Calculated properties

formula	symmetry	system	method	remark	substitution energy [eV]
cubic perovskite caesium calcium chloride	-	sodium on the calcium site, 1 of 7 replaced	PET-MAD-S 1.6+D3(BJ) (machine-learned potential)	-	3.60
monoclinic ordered MgGe₀.₅Si₀.₅N₂	P2₁	gallium on the silicon site, 1 of 4 replaced	r²SCAN+rVV10	doubtful: it includes the strain energy of another functional's geometry	4.34
trigonal NbWC	P3m1	iron on the tungsten site, 1 of 9 replaced	PBEsol	-	0.98
rock-salt CsCl	Fm-3m	S substituting for Cl, 1 in 16	PW91	doubtful: it includes the strain energy of another functional's geometry	3.45
cubic Ta₆AuAg	Pm3̄	palladium on the silver site, 1 of 4 replaced	SevenNet-l3i5 (machine-learned potential)	-	-1.59
monoclinic Na₂HCl	C2/m	sulfur on the chlorine site, +0.5% (101̄0) biaxial strain ({211} of the parent cubic lattice), 1 out of 9 replaced	PBE+D3(BJ)	doubtful: it includes the strain energy of another functional's geometry	3.32
SnSi3C2Ge2	P3m1	Ga substituting for Sn, 1 in 4	r2SCAN	-	-1.01
SnSiO4	P21	Ge substituting for Sn, 1 in 6	PBE	doubtful: it includes the strain energy of another functional's geometry	-0.64